PET-MAD-S 1.6 (machine-learned potential) predicts that a vanadium dopant on a Ta site in TaGeSi [P3212] (1 in 9) has a substitution energy E_sub of 0.25 eV.